First-principles data

r2SCAN+rVV10 gives single rhenium adatom on suspended monolayer HfS2 (1T polytype) without defects (adatom at its adsorption site, supercell with 48 sheet atoms) a HOMO energy relative to the vacuum level on the atom's side of -5.41 eV and an E_LUMO vs. vacuum level on the side with the atom of -5.10 eV.